Crystal  Case  Method  Remark  Result
second transition state in the aqueous cleavage of the Si-N bond of Si(NH2)2F-NHSiH3 (a cluster model of silicon nitride) by H2O2 (keeping its O-O bond)  3 further explicit waters, etchant at 1 mol/L, associative path; at this point: H transfer  ωB97M-V/SMD//B3LYP-D4  a structure keeps a stray imaginary mode  Wiberg bond order between the central Si and the leaving N 0.79; net atomic charge of the silicon centre from intrinsic atomic orbitals 1.81 e; intrinsic atomic orbital (IAO) charge of the departing nitrogen -1.18 e
silicon nitride cluster model Si(NH2)3-N(SiH3)2 in the second intermediate state of its Si–N bond-breaking reaction with aqueous H2F3⁻  3 further explicit waters, etchant at 1 mol/L, associative path; at this point: adduct  ωB97M-V/SMD//B3LYP-D4  -  Wiberg bond order between the central Si and the leaving N 0.53; net atomic charge of the silicon centre from intrinsic atomic orbitals 1.74 e; intrinsic atomic orbital (IAO) charge of the departing nitrogen -1.13 e; Wiberg index of the Si–F bond just formed 0.48
the second transition state in the aqueous cleavage of the Si-N bond of Si(SiH3)(NH2)2-NHSiH3 (a cluster model of silicon-rich nitride) by water  3 further explicit waters, in pure water, associative path; at this point: H transfer  ωB97M-V/SMD//B3LYP-D4  -  Wiberg bond order between the central Si and the leaving N 0.50; net atomic charge of the silicon centre from intrinsic atomic orbitals 1.38 e; intrinsic atomic orbital (IAO) charge of the departing nitrogen -1.02 e
intermediate in the aqueous cleavage of the Si-N bond of Si(NH2)3-N(SiH3)2 (a cluster model of silicon nitride) by OH⁻  3 further explicit waters, etchant at 1 mol/L, associative path; at this point: adduct  ωB97M-V/SMD//B3LYP-D4  -  Wiberg bond order between the central Si and the leaving N 0.63; net atomic charge of the silicon centre from intrinsic atomic orbitals 1.68 e; intrinsic atomic orbital (IAO) charge of the departing nitrogen -1.32 e; Wiberg index of the Si–O bond just formed 0.47
second intermediate in the aqueous cleavage of the Si-N bond of Si(NH2)3-NH2 (a cluster model of silicon nitride) by HF with HCl  3 further explicit waters, etchant at 1 mol/L, its parts already together, associative path; at this point: adduct  ωB97M-V/SMD//B3LYP-D4  -  Wiberg bond order between the central Si and the leaving N 0.47; net atomic charge of the silicon centre from intrinsic atomic orbitals 1.78 e; intrinsic atomic orbital (IAO) charge of the departing nitrogen -0.77 e; Wiberg index of the Si–F bond just formed 0.55
transition state of the first step of aqueous silicon–nitrogen bond cleavage by HF2⁻ in the silicon nitride model compound Si(NH2)2F–NHSiH3  4 further explicit waters, etchant at 1 mol/L, associative path; at this point: Si-F forms and H transfer  ωB97M-V/SMD//B3LYP-D4  -  Wiberg bond order between the central Si and the leaving N 0.78; net atomic charge of the silicon centre from intrinsic atomic orbitals 1.85 e; intrinsic atomic orbital (IAO) charge of the departing nitrogen -1.19 e; WBI of the forming Si–F bond 0.11
fourth transition state in the aqueous cleavage of the Si-N bond of SiF3-NHSiH3 (a cluster model of silicon nitride) by HF with acetic acid  3 further explicit waters, etchant at 1 mol/L, its parts already together, associative path; at this point: Si-N breaks and H transfer  ωB97M-V/SMD//B3LYP-D4  -  Wiberg bond order between the central Si and the leaving N 0.04; net atomic charge of the silicon centre from intrinsic atomic orbitals 2.04 e; intrinsic atomic orbital (IAO) charge of the departing nitrogen -1.02 e
third saddle point on the path by which the OH⁻ anion cleaves the Si–N bond of the silicon nitride model compound Si(NHSiH3)(NH2)2-NH2 in water  3 further explicit waters, etchant at 1 mol/L, associative path; at this point: Si-N breaks  ωB97M-V/SMD//B3LYP-D4  -  Wiberg bond order between the central Si and the leaving N 0.20; net atomic charge of the silicon centre from intrinsic atomic orbitals 1.74 e; intrinsic atomic orbital (IAO) charge of the departing nitrogen -0.81 e
fourth transition state in the aqueous cleavage of the Si-N bond of Si(OSiH3)2(OH)-NHSiH3 (a cluster model of silicon oxynitride) by F⁻  3 further explicit waters, etchant at 1 mol/L, associative path; at this point: Si-N breaks  ωB97M-V/SMD//B3LYP-D4  -  Wiberg bond order between the central Si and the leaving N 0.23; net atomic charge of the silicon centre from intrinsic atomic orbitals 1.87 e; intrinsic atomic orbital (IAO) charge of the departing nitrogen -0.96 e
third transition state in the aqueous cleavage of the Si-N bond of Si(NH2)3-NHSi(CH3)3 (a cluster model of SiCN) by acid hydrolysis with H3O⁺  3 further explicit waters, etchant at 1 mol/L, associative path; at this point: 2 H transfers  ωB97M-V/SMD//B3LYP-D4  -  Wiberg bond order between the central Si and the leaving N 0.78; net atomic charge of the silicon centre from intrinsic atomic orbitals 1.72 e; intrinsic atomic orbital (IAO) charge of the departing nitrogen -1.16 e
first intermediate species in the splitting of the Si–N linkage of Si(NH2)3–N(CH3)SiH3 (a molecular cluster model of SiCN) by H3PO4 attack in water  3 further explicit waters, etchant at 1 mol/L, associative path; at this point: adduct  ωB97M-V/SMD//B3LYP-D4  -  Wiberg bond order between the central Si and the leaving N 0.73; net atomic charge of the silicon centre from intrinsic atomic orbitals 1.74 e; intrinsic atomic orbital (IAO) charge of the departing nitrogen -1.02 e; Wiberg index of the Si–O bond just formed 0.67
third intermediate in the aqueous cleavage of the Si-N bond of Si(NH2)2(OH)-NHSiH3 (a cluster model of silicon nitride) by water (helped by acetic acid)  3 further explicit waters, etchant at 1 mol/L, associative path; at this point: adduct  ωB97M-V/SMD//B3LYP-D4  -  Wiberg bond order between the central Si and the leaving N 0.78; net atomic charge of the silicon centre from intrinsic atomic orbitals 1.79 e; intrinsic atomic orbital (IAO) charge of the departing nitrogen -1.18 e
second intermediate in the aqueous cleavage of the Si-N bond of Si(OH)3-N(SiH3)2 (a cluster model of silicon nitride) by F⁻ with NH4⁺  3 further explicit waters, etchant at 1 mol/L, its parts already together, associative path; at this point: adduct  ωB97M-V/SMD//B3LYP-D4  -  Wiberg bond order between the central Si and the leaving N 0.39; net atomic charge of the silicon centre from intrinsic atomic orbitals 1.89 e; intrinsic atomic orbital (IAO) charge of the departing nitrogen -1.11 e; Wiberg index of the Si–F bond just formed 0.52
second transition state of the Si-N bond-breaking wet-etch reaction of Si(NH2)F2-NHSiH3 (SiN_x cluster model) with aqueous OH⁻  3 further explicit waters, etchant at 1 mol/L, associative path; at this point: H transfer  ωB97M-V/SMD//B3LYP-D4  -  Wiberg bond order between the central Si and the leaving N 0.49; net atomic charge of the silicon centre from intrinsic atomic orbitals 1.88 e; intrinsic atomic orbital (IAO) charge of the departing nitrogen -1.04 e
fifth transition state in the aqueous cleavage of the Si-N bond of Si(NH2)2(OH)-NHSiH3 (a cluster model of silicon nitride) by water (helped by H3PO4)  3 further explicit waters, etchant at 1 mol/L, associative path; at this point: Si-O breaks  ωB97M-V/SMD//B3LYP-D4  -  Wiberg bond order between the central Si and the leaving N 0.74; net atomic charge of the silicon centre from intrinsic atomic orbitals 1.79 e; intrinsic atomic orbital (IAO) charge of the departing nitrogen -1.20 e
second transition state in the aqueous cleavage of the Si-N bond of Si(NH2)2-NH in the ring Si(NH2)2NH(SiH2NH)2 (a cluster model of silicon nitride) by OH⁻  3 further explicit waters, etchant at 1 mol/L, associative path; at this point: H transfer  ωB97M-V/SMD//B3LYP-D4  -  Wiberg bond order between the central Si and the leaving N 0.73; net atomic charge of the silicon centre from intrinsic atomic orbitals 1.70 e; intrinsic atomic orbital (IAO) charge of the departing nitrogen -1.18 e